Computed values

DFT (r2SCAN) gives F_i–Sn_Ga in wurtzite GaN (C1 geometry, q = +1) a smallest bond length r(F–Ga) at the defect centre of 1.903 Å and a total magnetic moment (spin contribution) of 1 Bohr magnetons.
rev-vdW-DF2 gives HCOOH* → CHOH* + O* on Ru(10-15) precovered with 0.6 cymene nm⁻² (1.69 nm² cell, cymene: p-cymene) (remark: this method missed its lab check on clean surfaces' barriers; the barrier may be far too high, as the path may not begin at the reactant's lowest pose; the search may have missed a lower arrangement of the layer) a transition-state energy relative to the separately adsorbed products of 1.47 eV.